Simulation summary

Crystal	Space group	Method	Energy of formation [eV per atom]
intermetallic Pd₇Al	Fm3̄m	GGA-PBE	-0.32